Simulation summary

[r2SCAN+U] CoCr2GeO6 [R3]: n-type DOS effective mass = 3.3 m₀, effective conduction band density of states (300 K) = 1.5e+20 per cm³, energy separation to the next conduction band of the same spin = 0.34 eV, energy distance to the bottom of the conduction band of opposite spin = 0.79 eV, mh = 11 m₀, valence-band density-of-states effective mass = 16 m₀
[r2SCAN+rVV10] KRaVS4 [P21/m]: n-type DOS effective mass = 2.7 m₀, effective conduction band density of states (300 K) = 1.1e+20 per cm³, energy separation to the next conduction band = 0.14 eV, mh = 1.6 m₀, valence-band density-of-states effective mass = 3.4 m₀, effective density of states in the valence band at 300 K = 1.6e+20 per cm³
[r²SCAN] SrPmAgS3 [P21/m]: n-type DOS effective mass = 0.67 m₀, effective conduction band density of states (300 K) = 1.4e+19 per cm³, energy separation to the next conduction band = 0.48 eV, mh = 1.3 m₀, valence-band density-of-states effective mass = 3.5 m₀, effective density of states in the valence band at 300 K = 1.7e+20 per cm³
[r2SCAN+rVV10] HgZnTe2 [I-42d]: n-type DOS effective mass = 0.052 m₀, effective conduction band density of states (300 K) = 3e+17 per cm³, energy separation to the next conduction band = 1.23 eV, mh = 0.49 m₀, valence-band density-of-states effective mass = 0.95 m₀, effective density of states in the valence band at 300 K = 2.3e+19 per cm³